gaseous SiBr⁺, singlet, cation of: bromosilylidyne radical by ωB97X-D3(BJ) => Hirshfeld partial charge on silicon 0.77 e, Hirshfeld partial charge on bromine 0.23 e